a-Ga2O3, O atom (bonded to 4 Ga; 3.16 Å from the defect) at an O vacancy holding one H (charge -1; as H on metal; the missing O was bonded to 3 Ga; nearest metals Ga at 1.7 Å, Ga at 1.9 Å, Ga at 2.3 Å, Ga at 3.4 Å and Ga at 3.6 Å) by DFT (r2SCAN) (remark: not checked against measurements; a learned potential made the glass; metals trap two of the electrons, and in HSE06 such forms are almost never as stable as charge +1; without the cell's charged background, about 0.2 eV higher per unit of positive charge; with the core hole its sign may differ) -> O 1s XPS binding energy shift (initial-state approximation) referenced to the mean of all O sites in the defect-free film -0.02 eV, initial-state chemical shift of the O 1s XPS binding energy from the same atom's defect-free value -0.32 eV
a-InGaZnO4 (cooling rate 270 K/ps), O atom (neighbours Zn at 1.96 Å (which has 4 O), Zn at 1.98 Å (4 O), In at 2.05 Å (4 O); 2.93 Å from the defect) at an O vacancy (charge +2; the missing O was bonded to 1 In and 2 Zn; nearest metals Zn at 1.9 Å, Zn at 2.3 Å, In at 2.4 Å, Zn at 3.3 Å and In at 3.3 Å), 1 eV broadening applied, energy calibrant: measured ZnO peak by r2SCAN with a full core hole (remark: such values missed their lab check; a learned potential made the glass) -> O K-edge XANES onset energy at σ = 0.25 Mb 530.27 eV, centre of gravity of the oxygen K-edge X-ray absorption spectrum over 528–548 eV 538.61 eV, O K-edge XANES peak energy (peak 1 of 4) 533.4 eV, O K-edge XAS peak position (peak 2 of 4) 537.3 eV, position of the 3rd of 4 oxygen K-edge X-ray absorption peaks 542.5 eV, O K-edge XAS peak position (4th of 4 peaks) 546.7 eV
otherwise H-covered Si(110), reaction Si3H8(g) → SiH(SiH3)2* + H* (dissociative adsorption) at two bonded surface atoms (bare Si and bare Si), 1.25 nm² cell by rev-vdW-DF2//r2SCAN+rVV10 (remark: not checked against measurements) -> E_ads before reaction (negative = bound) -0.61 eV, ΔE_rxn from the separated reactants to the product -2.36 eV
individual molybdenum adatom on a two-monolayer pseudomorphic iridium film on Ru(0001) by transition-state theory on PBEsol with r2SCAN+rVV10's prefactor (remark: not checked against measurements; the added element's arrangement is assumed) -> hopping rate per path in the easiest direction at 25 °C 78 s⁻¹, hopping rate per path in the easiest direction at 100 °C 11000 s⁻¹, hopping rate per path in the easiest direction at 250 °C 3.1e+06 s⁻¹, hopping rate per path in the easiest direction at 400 °C 7e+07 s⁻¹
hydroxylated anatase TiO2(001) bearing 4.7 terminal OH groups per nm², etch step HCl(g) → Cl (on 1 Ti) + H (on 1 O) (HCl splitting its H-Cl bond, starting over Ti and O), simulation cell with a 1.28 nm² cross-section parallel to the surface by rev-vdW-DF2//r2SCAN+rVV10 (remark: not checked against measurements) -> E_ads before reaction (negative = bound) -0.23 eV, ΔE from the separated reactants to the product -0.30 eV
methylated a-SiO2 representing SiOCH, with surface densities of 2.8 nm⁻² for Si-CH3 and 1.4 nm⁻² for OH, phenylphosphonic acid adsorbed, A = 1.45 nm², P = 10 Pa by transition-state theory on r2SCAN+rVV10 (remark: not checked against measurements; one patch of a glass that a learned potential made; the slab may have a lower form) -> log10(equilibrium coverage) of the molecularly adsorbed species at 250 °C, as a fraction of sites and with reactions neglected -2.1
amorphous HfO2 with 6.7 OH per nm², tetrakis(ethylmethylamido)hafnium adsorbed on a full inhibitor layer of acetic acid (bound by AcOH + OH* → C2H3O2* + H2O; 6.7 per nm²), less one molecule per cell,, 1.19 nm² cell, gas at 10 Pa by transition-state theory on ωB97M-V//r2SCAN+rVV10 (remark: not checked against measurements; crowded by its periodic images; one patch of a glass that a learned potential made; with estimated vibrations) -> log10(equilibrium coverage) of the molecularly adsorbed species at 250 °C, as a fraction of sites and with reactions neglected -9.2
*CH3C(O)NCH + *O → *CH3C(O)NC + *OH on Ir(111) by rev-vdW-DF2 (remark: this method missed its lab check) -> transition-state energy relative to the separately adsorbed reactants 1.47 eV
hydroxylated (-111) surface of monoclinic ZrO2, with 4.5 bridging OH groups per nm², reaction O-H* + HfCp2Cl2 → O-Hf(C5H5)Cl2* + CpH (HfCp2Cl2 = dichlorobis(cyclopentadienyl)hafnium), A = 1.33 nm², P = 10 Pa by transition-state theory on rev-vdW-DF2//r2SCAN+rVV10 (remark: this method missed its lab check on sticking probabilities; a higher saddle may lie on the way; a lower path may exist; includes a rearrangement of the surface; other bonds change too; with estimated vibrations) -> Arrhenius activation energy referenced to the adsorbed state at 250 °C 1.12 eV, decadic logarithm of the rate coefficient in s⁻¹ for reaction out of the adsorbed state at 250 °C 1.5
Si2H6* decomposition to 2 SiH3* over Si-terminated IrSi(011) in the b < a < c axis convention by RPBE//rev-vdW-DF2 (remark: not checked against measurements) -> reaction energy at infinite separation of the adsorbed species -2.23 eV
amorphous Si3N4 with 4.3 NH2 and 4.3 NH per nm², reaction N-H* + HfCl4 → N-HfCl3* + HCl at a full inhibitor layer of benzotriazole (bound by benzotriazole + NH2* → C6H4N3* + NH3; 3.4 per nm²), 1.16 nm² cell by ωB97M-V//r2SCAN+rVV10 (remark: not checked against measurements; its edge-sharing tetrahedra may be unusually reactive; one patch of a glass that a learned potential made; the slab has a lower form) -> overall energy change of reaction from isolated reactants to isolated products 0.31 eV
free pair of neutral silicon and tin atoms, lowest-energy state found, with respect to the isolated atoms by scalar-relativistic PBE0 (remark: not checked against measurements) -> two-body interaction energy at 1.3 Å separation 30.99 eV, two-body interaction energy at 1.4 Å separation 20.34 eV, two-body interaction energy at 1.5 Å separation 12.99 eV, two-body interaction energy at 1.6 Å separation 7.875 eV, two-body interaction energy at 1.8 Å separation 1.932 eV, two-body interaction energy at 2 Å separation -0.949 eV
elementary step Ti(NH3)F2* → TiF2* + NH3* on TiN(100) with mixed N/Ti termination by harmonic transition-state theory on rev-vdW-DF2 (remark: this method missed its lab check on barriers) -> log10 of the rate constant of the forward reaction in s⁻¹ at 200 °C 6.8, log10 of the rate constant of the forward reaction in s⁻¹ at 300 °C 7.8, log10 of the rate constant of the forward reaction in s⁻¹ at 400 °C 8.5, common logarithm of the rate constant of the back reaction in s⁻¹ per site, at 300 °C and unit coverages 9.4
gaseous NiOI⁺, singlet, rearranged, cation of: iodooxonickel by ωB97X-D3(BJ) (remark: lacks the spin-orbit correction) -> Ni Hirshfeld charge 0.67 e, O Hirshfeld charge -0.20 e, I Hirshfeld charge 0.54 e
wurtzite AlN with Ca on 8.33% of the cation sites and Ti on 8.33% of the cation sites, (0001) film at 0% biaxial strain, one quasi-random Al40Ca4Ti4N48 cell by DFT (LDA) (remark: not checked against measurements) -> static dielectric tensor component ε11 = ε22 at constant strain (3 ∥ c) 9.40, εzz (static, z ∥ c) at constant strain 11.88
Σ9 (111)/(-1-15)[1-10] asymmetric tilt grain boundary in diamond-cubic Ge by DFT (r2SCAN) (remark: from thin grains and few k-points, so it can be tenths of an eV off; the two grains' band edges are offset, which narrows the gap) -> highest filled level measured from the bulk valence band maximum -0.04 eV, energy of the lowest empty state relative to the bulk conduction-band edge -0.21 eV
the gas-phase dissociative electron attachment e⁻ + CClBr2I → CBr2I⁻ + Cl by ωB97M-V//ωB97X-D3(BJ) (remark: not checked against measurements) -> thermochemical threshold at 0 K 0.60 eV
4H-SiC, N-N pair (N_i–N_i), 4H polytype, charge +1, spin 1/2, about C1 symmetry, nucleus: C with 4 Si at 1.79 to 1.90 Å, 2.81 Å from the atom with the most spin by hybrid DFT (HSE06) (remark: this charge is never the stable one) -> ¹³C hyperfine A-tensor eigenvalue closest to zero 14.1 MHz, A(¹³C) principal value (second largest in magnitude) 14.2 MHz, principal ¹³C hyperfine coupling constant of largest magnitude 25.3 MHz, core contribution to A_iso(¹³C) -3.64 MHz
interstitial H near the strained-Si0.5Ge0.5/Si(001) interface (pseudomorphic), 6.8 Å deep in the Si from interface 1, bonds to 2 Si at charge +1 vs. 1 Si at charge -1 by HISS (remark: one site in one model; the same calculation in HSE06 missed its lab check) -> Fermi level position above the Si0.5Ge0.5 VBM where the stable charge state changes between +1 and -1 0.50 eV
cubic ZnTe (F-43m) by r2SCAN + Boltzmann transport (3- and 4-phonon and isotope scattering) (remark: well above measurements, though those samples conduct poorly) -> κL at 200 K 29.3 W m⁻¹ K⁻¹, κL at 300 K 18.1 W m⁻¹ K⁻¹, κL at 400 K 12.7 W m⁻¹ K⁻¹, κL at 600 K 7.59 W m⁻¹ K⁻¹; vs lab value: thermal conductivity 0.18 W/(cm K) (cubic, 300 K)
gas-phase reaction Si(OCH3)3(CH2CH2CH3) + C6H5OH → Si(OCH3)2(OC6H5)(CH2CH2CH3) + CH3OH, second reactant: a molecular model of a phenolic hydroxyl; surface modeled: an oxidised carbon mask, or a resist by ωB97X-D3(BJ) -> entropy of activation at 298 K with respect to the free reactants (singlet channel, 1 bar standard state) -206.3 J/(mol K), zero-point energy correction to the activation enthalpy from separated reactants (singlet pathway) 0.9 kJ mol⁻¹
amorphous mixed oxide of indium, gallium and zinc in the atomic proportions 2:1:1, Ga atom (bonded to 5 O; 3.89 Å from the defect) at an O vacancy (charge +2; the missing O was bonded to 4 In; nearest metals In at 2.1 Å, In at 2.2 Å, In at 2.6 Å, In at 2.9 Å and In at 3.5 Å) by DFT (r2SCAN) (remark: such values missed their lab check; a learned potential made the glass) -> C_Q (e²qQ/h) of ⁷¹Ga 3.0 MHz, ηQ 0.60
aqueous half-reaction [VO2F2]⁻ + H2O + H⁺ + e⁻ ⇌ [VOF2(OH)(H2O)]⁻ by ωB97M-V/C-PCM//B3LYP-D4 with no outer waters (remark: the same calculation in ωB97M-V/SMD missed its lab check) -> standard electrode potential relative to the standard hydrogen electrode (SHE) 0.60 V
amorphous In-Ga oxide (In:Ga = 3:1), O atom (bonded to 4 In; 2.91 Å from the defect) at an O vacancy holding two H (charge +2; as one H on metal and a hydroxyl; the missing O was bonded to 2 In and 2 Ga; nearest metals Ga at 2.0 Å, In at 2.2 Å, Ga at 2.2 Å, In at 2.7 Å and Ga at 3.4 Å) by DFT (r2SCAN) (remark: such values missed their lab check; a learned potential made the glass) -> ¹⁷O QCC (C_Q) 1.22 MHz, ηQ 0.87